a-Ga-Zn-O (cation ratio Ga:Zn = 5:1), Ga atom (bonded to 4 O; 3.84 Å from the defect) at an O vacancy with one H 2.9 Å away (charge -1; as H on metal; the missing O was bonded to 3 Ga; the metals nearest to the vacant site are Ga at 1.5 Å, Ga at 1.6 Å, Ga at 2.1 Å, Ga at 3.1 Å and Ga at 3.5 Å) by r2SCAN meta-GGA (remark: not checked against measurements; a learned potential made the glass; metals trap two of the electrons; without the cell's charged background, about 0.2 eV higher per unit of positive charge; with the core hole its sign may differ) => initial-state contribution to the Ga 1s binding energy shift from the average over Ga atoms in the defect-free film -0.29 eV, initial-state ΔBE(Ga 1s) vs. the same atom without the defect -0.42 eV
In-Ga-Zn oxide (amorphous, 1:1:2 metal atomic ratio), Ga atom (bonded to 4 O; 3.58 Å from the defect) at interstitial H (charge -1; as H on metal; nearest metals Zn at 1.6 Å, Zn at 1.9 Å, Ga at 2.5 Å, Zn at 2.6 Å and Ga at 3.0 Å) by r2SCAN meta-GGA (remark: not checked against measurements; a learned potential made the glass; usually not the lowest form at this charge; without the cell's charged background, about 0.2 eV higher per unit of positive charge; with the core hole its sign may differ) => initial-state contribution to the Ga 1s binding energy shift from the average over Ga atoms in the defect-free film -0.08 eV, initial-state ΔBE(Ga 1s) vs. the same atom without the defect -0.06 eV
amorphous Ga2O3, Ga atom (bonded to 5 O; 3.73 Å from the defect) at interstitial H (charge +1; as a hydroxyl; nearest metals Ga at 2.3 Å, Ga at 2.6 Å, Ga at 2.7 Å, Ga at 2.7 Å and Ga at 2.9 Å) by r2SCAN meta-GGA (remark: not checked against measurements; a learned potential made the glass; without the cell's charged background, about 0.2 eV higher per unit of positive charge; with the core hole its sign may differ) => initial-state contribution to the Ga 1s binding energy shift from the average over Ga atoms in the defect-free film -0.07 eV, initial-state ΔBE(Ga 1s) vs. the same atom without the defect 0.10 eV
In-Ga-Zn oxide (amorphous, 1:4:1 metal atomic ratio), Ga atom (bonded to 6 O; 3.82 Å from the defect) at an O vacancy holding two H (charge +2; as one H on metal and a hydroxyl; the missing O was bonded to 1 In, 1 Ga and 1 Zn; nearest metals Ga at 2.0 Å, In at 2.2 Å, Zn at 2.2 Å, Ga at 3.2 Å and Ga at 3.8 Å) by r2SCAN meta-GGA (remark: not checked against measurements; a learned potential made the glass; without the cell's charged background, about 0.2 eV higher per unit of positive charge; with the core hole its sign may differ) => initial-state contribution to the Ga 1s binding energy shift from the average over Ga atoms in the defect-free film 0.43 eV, initial-state ΔBE(Ga 1s) vs. the same atom without the defect 0.11 eV